Crystal; Case; Functional; Remark; Result
surface reaction RhF(ads) + H(ads) → Rh(ads) + HF(ads) on RhAl(110), Al/Rh-terminated; -; harmonic transition-state theory on RPBE//rev-vdW-DF2; "the saddle is only one stage's, and another may be higher; DFT didn't follow the whole path"; "log10 of the forward rate constant in s⁻¹ (200 °C, per site at unit coverages) 6.1; log10 of the forward rate constant in s⁻¹ (300 °C, per site at unit coverages) 7.3; log10 of the forward rate constant in s⁻¹ (400 °C, per site at unit coverages) 8.1; log10 of the backward rate constant in s⁻¹ (300 °C, per site at unit coverages) 9.8"
gas-phase ligand-exchange reaction SiBr4 + Zn(C2H5)2 → SiBr3CH2CH3 + Zn(C2H5)Br; -; ωB97X-D3(BJ); -; "Si-Br distance (reacting bond in the first reactant) 2.18 Å; Si-Br Mayer bond order (reacting bond in the first reactant) 1.26; Hirshfeld charge on the Si in the first reactant 0.25 e; Zn-C distance (reacting bond in the second reactant) 1.96 Å; Zn-C Mayer bond order (reacting bond in the second reactant) 0.97; Hirshfeld charge on the Zn in the second reactant 0.48 e"
alpha-Al2O3; C–vacancy defect pair (C_Al–v_O), charge +1, C1 symmetry, local vibrational mode: the highest of 2, mainly a stretch of O-C; PBEsol at r2SCAN's lattice; its lab check passed, but had no case like this; harmonic wavenumber 1142 cm-1
amorphous Si3N4 with surface densities of 4.3 NH2 and 4.3 NH per nm²; reaction N-H* + HBpin → N-B(pin)* + H2 (HBpin = pinacolborane), 1.16 nm² surface unit cell; rev-vdW-DF2//r2SCAN+rVV10; "r2SCAN+rVV10 missed its lab check on barriers; its edge-sharing tetrahedra may be unusually reactive; one patch of a glass that a learned potential made; the slab has a lower form"; "activation barrier (from the adsorbed state) 1.01 eV; transition-state energy (relative to the separated reactants) 0.17 eV"